Calculated properties

CuNi9O10 [P-1] by r²SCAN -> Wulff shape elongation 1.02, flatness of the minimum-surface-energy crystal shape 1.04, surface area fraction of the dominant form on the equilibrium crystal shape 34.5 %, weighted surface energy of the Wulff shape 1.04 J/m^2, E_form (5 nm NP) -1.017 eV/atom, sphericity of the equilibrium crystal shape 0.81
TiCu3Al [#63] by r²SCAN -> Wulff shape elongation 1, flatness of the minimum-surface-energy crystal shape 1.03, weighted surface energy of the Wulff shape 1.935 J/m^2, E_form (5 nm NP) -0.056 eV/atom, sphericity of the equilibrium crystal shape 0.97
Hf2ZnN [#63] by r²SCAN -> Wulff shape elongation 1.02, flatness of the minimum-surface-energy crystal shape 1.128, surface area fraction of the dominant form on the equilibrium crystal shape 29 %, weighted surface energy of the Wulff shape 1.86 J/m^2, E_form (5 nm NP) -0.869 eV/atom, sphericity of the equilibrium crystal shape 0.93
Fe5Ni3 [#65] by r²SCAN -> Wulff shape elongation 1.01, flatness of the minimum-surface-energy crystal shape 1.01, surface area fraction of the dominant form on the equilibrium crystal shape 36 %, weighted surface energy of the Wulff shape 2.437 J/m^2, E_form (5 nm NP) 0.169 eV/atom, sphericity of the equilibrium crystal shape 0.96
Ca2PuRu2 [C2/c] by r²SCAN -> Wulff shape elongation 1.26, flatness of the minimum-surface-energy crystal shape 1.04, surface area fraction of the dominant form on the equilibrium crystal shape 14.3 %, weighted surface energy of the Wulff shape 0.97 J/m^2, E_form (5 nm NP) 0.036 eV/atom, sphericity of the equilibrium crystal shape 0.95
LaAsS [Pnma] by r²SCAN -> Wulff shape elongation 1.05, flatness of the minimum-surface-energy crystal shape 1.29, surface area fraction of the dominant form on the equilibrium crystal shape 47 %, weighted surface energy of the Wulff shape 0.673 J/m^2, E_form (5 nm NP) -1.766 eV/atom, sphericity of the equilibrium crystal shape 0.90
Hf6ON2 [#162] by r²SCAN -> Wulff shape elongation 1.09, flatness of the minimum-surface-energy crystal shape 1, surface area fraction of the dominant form on the equilibrium crystal shape 50 %, weighted surface energy of the Wulff shape 1.94 J/m^2, E_form (5 nm NP) -1.279 eV/atom, sphericity of the equilibrium crystal shape 0.94
CaCu4Al8 [#139] by r2SCAN+rVV10 -> Wulff shape elongation 1.06, flatness of the minimum-surface-energy crystal shape 1, surface area fraction of the dominant form on the equilibrium crystal shape 31 %, weighted surface energy of the Wulff shape 1.37 J/m^2, E_form (5 nm NP) -0.123 eV/atom, sphericity of the equilibrium crystal shape 0.96
ScIr2O6 [#162] by r²SCAN -> Wulff shape elongation 1, flatness of the minimum-surface-energy crystal shape 1.7, weighted surface energy of the Wulff shape 1.24 J/m^2, E_form (5 nm NP) -1.479 eV/atom, sphericity of the equilibrium crystal shape 0.91, relative area of the {0001} form in the equilibrium morphology 19.9 %
GaO [Imm2] by r²SCAN -> Wulff shape elongation 1.03, surface area fraction of the dominant form on the equilibrium crystal shape 35 %
Ti5C3As2 [#166] by r²SCAN -> Wulff shape elongation 1.22, flatness of the minimum-surface-energy crystal shape 1, surface area fraction of the dominant form on the equilibrium crystal shape 52.7 %, weighted surface energy of the Wulff shape 1.61 J/m^2, E_form (5 nm NP) -0.841 eV/atom, sphericity of the equilibrium crystal shape 0.90
LaRhO3 (lanthanum rhodium oxide) [#63] by r²SCAN -> Wulff shape elongation 1.34, flatness of the minimum-surface-energy crystal shape 1.03, surface area fraction of the dominant form on the equilibrium crystal shape 42 %, weighted surface energy of the Wulff shape 1.36 J/m^2, E_form (5 nm NP) -2.186 eV/atom, sphericity of the equilibrium crystal shape 0.91
Li3BaAg [#11] by r2SCAN+rVV10 -> Wulff shape elongation 1.11, flatness of the minimum-surface-energy crystal shape 1.14, surface area fraction of the dominant form on the equilibrium crystal shape 27 %, weighted surface energy of the Wulff shape 0.46 J/m^2, E_form (5 nm NP) 0.054 eV/atom, sphericity of the equilibrium crystal shape 0.93
KO2 (potassium hyperoxide) [#71] by r²SCAN -> Wulff shape elongation 1.1, flatness of the minimum-surface-energy crystal shape 1.05, surface area fraction of the dominant form on the equilibrium crystal shape 64 %, weighted surface energy of the Wulff shape 0.17 J/m^2, E_form (5 nm NP) -0.920 eV/atom, relative area of the {001} form in the equilibrium morphology 35.5 %
Au3F8 [#14] by r2SCAN+rVV10 -> Wulff shape elongation 1.08, flatness of the minimum-surface-energy crystal shape 1.87, surface area fraction of the dominant form on the equilibrium crystal shape 39 %, weighted surface energy of the Wulff shape 0.37 J/m^2, E_form (5 nm NP) -1.092 eV/atom, sphericity of the equilibrium crystal shape 0.83
HfTaC2 [#166] by r²SCAN -> Wulff shape elongation 1, flatness of the minimum-surface-energy crystal shape 1, surface area fraction of the dominant form on the equilibrium crystal shape 100 %, weighted surface energy of the Wulff shape 1.75 J/m^2, E_form (5 nm NP) -0.740 eV/atom, sphericity of the equilibrium crystal shape 0.81
Ba2NbO4 [#139] by r²SCAN -> Wulff shape elongation 1, flatness of the minimum-surface-energy crystal shape 1.581, surface area fraction of the dominant form on the equilibrium crystal shape 42 %, weighted surface energy of the Wulff shape 0.71 J/m^2, E_form (5 nm NP) -2.921 eV/atom, sphericity of the equilibrium crystal shape 0.86
Ni4Pd [#71] by r²SCAN -> Wulff shape elongation 1.014, flatness of the minimum-surface-energy crystal shape 1.02, surface area fraction of the dominant form on the equilibrium crystal shape 40 %, weighted surface energy of the Wulff shape 1.94 J/m^2, E_form (5 nm NP) 0.216 eV/atom, sphericity of the equilibrium crystal shape 0.93
TbTi4N6 [#63] by r²SCAN -> Wulff shape elongation 1.31, flatness of the minimum-surface-energy crystal shape 1.073, weighted surface energy of the Wulff shape 1.57 J/m^2, E_form (5 nm NP) -1.691 eV/atom
RhIn2 [#123] by r²SCAN -> Wulff shape elongation 1.06, flatness of the minimum-surface-energy crystal shape 1, surface area fraction of the dominant form on the equilibrium crystal shape 46 %, weighted surface energy of the Wulff shape 0.91 J/m^2, E_form (5 nm NP) -0.268 eV/atom, sphericity of the equilibrium crystal shape 0.93
Er5Pt2Bi [#140] by r2SCAN+rVV10 -> Wulff shape elongation 1, flatness of the minimum-surface-energy crystal shape 1.23, surface area fraction of the dominant form on the equilibrium crystal shape 19 %, weighted surface energy of the Wulff shape 1.28 J/m^2, E_form (5 nm NP) -0.819 eV/atom, sphericity of the equilibrium crystal shape 0.96
ErCoGe [#62] by r²SCAN -> Wulff shape elongation 1.26, flatness of the minimum-surface-energy crystal shape 1.05, surface area fraction of the dominant form on the equilibrium crystal shape 41 %, weighted surface energy of the Wulff shape 1.42 J/m^2, E_form (5 nm NP) -0.469 eV/atom, sphericity of the equilibrium crystal shape 0.92
LaPt2Si2 [#129] by r²SCAN -> Wulff shape elongation 1.04, flatness of the minimum-surface-energy crystal shape 1, surface area fraction of the dominant form on the equilibrium crystal shape 28 %, weighted surface energy of the Wulff shape 1.30 J/m^2, E_form (5 nm NP) -1.003 eV/atom, sphericity of the equilibrium crystal shape 0.96
Li6AuSn [#166] by r2SCAN+rVV10 -> Wulff shape elongation 1.03, flatness of the minimum-surface-energy crystal shape 1, weighted surface energy of the Wulff shape 0.675 J/m^2, E_form (5 nm NP) -0.302 eV/atom, sphericity of the equilibrium crystal shape 0.93